Computed values

r2SCAN predicts that a Zn atom (neighbours O at 1.96, 1.96 and 2.08 Å; nearest metal Zn at 2.89 Å; 1.95 Å from the defect) at an O vacancy holding one H (charge 0; as H on metal; the missing O was bonded to 1 Ga and 2 Zn; nearest metals Ga at 1.8 Å, Zn at 1.9 Å, Zn at 2.1 Å, Zn at 2.8 Å and Zn at 3.8 Å) in amorphous InGaZnO4 of low density (5.24 g/cm³) (remark: a learned potential made the glass; it may ionize in a larger cell; this form is never the stable one in HSE06) has a s-like net spin within the atom's PAW radius of 0.056 electrons, a p-orbital spin population in the atom's PAW sphere of 0.041 electrons and a d spin density integrated over the atom's PAW sphere of 0.005 electrons.
LAK on r²SCAN geometries gives a Zn atom (neighbours O at 1.90, 1.97 and 1.98 Å; nearest metal Ga at 2.79 Å; 1.99 Å from the defect) at an O vacancy (charge +1; the missing O was bonded to 1 Ga and 3 Zn; nearest metals Ga at 1.6 Å, Zn at 2.0 Å, Zn at 2.0 Å, Zn at 2.6 Å and Zn at 3.5 Å) in amorphous 1:3:6 indium-gallium-zinc oxide (remark: a learned potential made the glass; this form is never the stable one in HSE06) a s-like net spin within the atom's PAW radius of 0.016 electrons, a p-orbital spin population in the atom's PAW sphere of 0.032 electrons and a d spin density integrated over the atom's PAW sphere of 0.024 electrons.
r2SCAN predicts that a Ga atom (neighbours O at 1.84, 1.84, 1.85 and 1.86 Å; nearest metal Ga at 3.09 Å; 4.5 Å from the defect) at an O vacancy holding one H (charge 0; as H on metal; the missing O was bonded to 3 Ga; nearest metals Ga at 1.8 Å, Ga at 2.0 Å, Ga at 2.2 Å, Ga at 3.2 Å and Ga at 3.3 Å) in Ga2O3 in the amorphous phase (remark: a learned potential made the glass; this form is never the stable one in HSE06) has a s-like net spin within the atom's PAW radius of 0.006 electrons, a p-orbital spin population in the atom's PAW sphere of 0.004 electrons and a d spin density integrated over the atom's PAW sphere of 0.001 electrons.